DFT results

compound, system, theory, Se–Cl separation [Å]
gaseous SeCl⁺, "triplet, cation of: selenium monochloride", ωB97X-D3(BJ), 2.017